Computed values

Crystal; Symmetry; Case; Method; Result; measured
orthorhombic Ag₄Bi₂O₅; Pnna; -; r2SCAN+rVV10; "ρ_calc 8.79 g cm⁻³; decomposition energy ΔE_d (compound minus competing phases) 7 meV atom⁻¹; atomisation energy per atom 3.61 eV atom⁻¹"; -
tetragonal Zr₈C₄O; P-4m2; -; r2SCAN; "ρ_calc 6.40 g cm⁻³; decomposition energy ΔE_d (compound minus competing phases) 73 meV atom⁻¹; atomisation energy per atom 7.13 eV atom⁻¹; DOS at E_F 0.42 per eV per atom"; -
orthorhombic MgCd₃Se₄; Pmn2₁; -; r2SCAN+rVV10; "ρ_calc 5.06 g cm⁻³; decomposition energy ΔE_d (compound minus competing phases) 6 meV atom⁻¹; atomisation energy per atom 2.98 eV atom⁻¹"; -
TiRh2Be; Fm-3m; -; r2SCAN; "ρ_calc 8.58 g cm⁻³; decomposition energy ΔE_d (compound minus competing phases) -80 meV atom⁻¹; atomisation energy per atom 5.71 eV atom⁻¹; DOS at E_F 0.08 per eV per atom"; -
CaCu2Ga3; P6/mmm; -; r2SCAN; "ρ_calc 6.30 g cm⁻³; decomposition energy ΔE_d (compound minus competing phases) 18 meV atom⁻¹; atomisation energy per atom 3.41 eV atom⁻¹; DOS at E_F 0.24 per eV per atom"; -
rhombohedral SnVO₂; R-3m; -; r2SCAN; "ρ_calc 6.19 g cm⁻³; decomposition energy ΔE_d (compound minus competing phases) 133 meV atom⁻¹; atomisation energy per atom 5.29 eV atom⁻¹; DOS at E_F 0.19 per eV per atom"; -
Fe5Zn3; R-3m; -; r2SCAN; "ρ_calc 8.00 g cm⁻³; decomposition energy ΔE_d (compound minus competing phases) 57 meV atom⁻¹; atomisation energy per atom 3.43 eV atom⁻¹; DOS at E_F 0.37 per eV per atom"; -
Nd2GaTe; Cmcm; -; r2SCAN; "ρ_calc 6.86 g cm⁻³; decomposition energy ΔE_d (compound minus competing phases) 18 meV atom⁻¹; DOS at E_F 0.52 per eV per atom"; -
rhombohedral Mg₇NbO₆(O₂)₅; R3; -; r2SCAN; "ρ_calc 3.60 g cm⁻³; decomposition energy ΔE_d (compound minus competing phases) 265 meV atom⁻¹; atomisation energy per atom 4.58 eV atom⁻¹"; -
CuMnInSe3; C2221; -; r2SCAN+rVV10; "ρ_calc 5.36 g cm⁻³; decomposition energy ΔE_d (compound minus competing phases) 12 meV atom⁻¹; atomisation energy per atom 3.71 eV atom⁻¹"; -
hexagonal TiNi₇; P-6m2; -; r2SCAN; "ρ_calc 8.68 g cm⁻³; decomposition energy ΔE_d (compound minus competing phases) 87 meV atom⁻¹; atomisation energy per atom 4.80 eV atom⁻¹; DOS at E_F 1.48 per eV per atom"; -
PtGa; P213; -; r2SCAN; "ρ_calc 14.78 g cm⁻³; decomposition energy ΔE_d (compound minus competing phases) 32 meV atom⁻¹; atomisation energy per atom 4.94 eV atom⁻¹; DOS at E_F 0.21 per eV per atom"; -
orthorhombic Ca₃Ir₂In₂; Pbcm; -; r2SCAN; "ρ_calc 7.15 g cm⁻³; decomposition energy ΔE_d (compound minus competing phases) 55 meV atom⁻¹; atomisation energy per atom 4.13 eV atom⁻¹; DOS at E_F 0.44 per eV per atom"; -
monoclinic Sb₂O₅ (antimony pentoxide); C2/c; no spin; r2SCAN; "ρ_calc 6.66 g cm⁻³; atomisation energy per atom 4.17 eV atom⁻¹"; Sb2O5 (C2/c): density 6.7 g/cm³, cohesive energy 4.2 eV per atom
trigonal SnSb₂Te₃; P-3m1; -; r2SCAN+rVV10; "ρ_calc 6.47 g cm⁻³; decomposition energy ΔE_d (compound minus competing phases) 23 meV atom⁻¹; atomisation energy per atom 2.91 eV atom⁻¹; DOS at E_F 0.50 per eV per atom"; -
tetragonal ScPt₂In₇; I4/mmm; -; r2SCAN; "ρ_calc 9.29 g cm⁻³; decomposition energy ΔE_d (compound minus competing phases) -6 meV atom⁻¹; atomisation energy per atom 3.75 eV atom⁻¹; DOS at E_F 0.29 per eV per atom"; -
LiSrBi; Pnma; -; r2SCAN; "ρ_calc 5.79 g cm⁻³; decomposition energy ΔE_d (compound minus competing phases) -77 meV atom⁻¹; atomisation energy per atom 2.89 eV atom⁻¹"; -
monoclinic Ce₂PbC₂; C2/c; -; r2SCAN; "ρ_calc 7.74 g cm⁻³; decomposition energy ΔE_d (compound minus competing phases) -11 meV atom⁻¹; atomisation energy per atom 5.67 eV atom⁻¹; DOS at E_F 0.87 per eV per atom"; -
hexagonal Sc₂Co₃Si; P6₃/mmc; -; r2SCAN+rVV10; "ρ_calc 5.95 g cm⁻³; decomposition energy ΔE_d (compound minus competing phases) 13 meV atom⁻¹; atomisation energy per atom 5.23 eV atom⁻¹; DOS at E_F 0.68 per eV per atom"; -
trigonal Sc₂Zr₃N₄; P-3m1; -; r2SCAN; "ρ_calc 5.89 g cm⁻³; decomposition energy ΔE_d (compound minus competing phases) 36 meV atom⁻¹; atomisation energy per atom 6.77 eV atom⁻¹; DOS at E_F 0.22 per eV per atom"; -
monoclinic Pb₃(BO₃)₂; C2/m; -; optB86b-vdW; "ρ_calc 7.39 g cm⁻³; decomposition energy ΔE_d (compound minus competing phases) 16 meV atom⁻¹"; -
ScGeSi; Cmcm; -; r2SCAN+rVV10; "ρ_calc 4.60 g cm⁻³; decomposition energy ΔE_d (compound minus competing phases) 38 meV atom⁻¹; atomisation energy per atom 4.94 eV atom⁻¹; DOS at E_F 0.34 per eV per atom"; -
cubic NaSr₄B₃N₆; Im-3m; -; r2SCAN; "ρ_calc 3.81 g cm⁻³; decomposition energy ΔE_d (compound minus competing phases) -61 meV atom⁻¹; atomisation energy per atom 5.22 eV atom⁻¹"; density 3.754 g/cm³ (cubic, calculated from X-ray cell)
cubic V₃Ga₂N; P4₁32; -; r2SCAN; "ρ_calc 7.22 g cm⁻³; decomposition energy ΔE_d (compound minus competing phases) 5 meV atom⁻¹; atomisation energy per atom 4.77 eV atom⁻¹; DOS at E_F 0.45 per eV per atom"; density 7.01 g/cm³ (cubic, calculated from X-ray cell)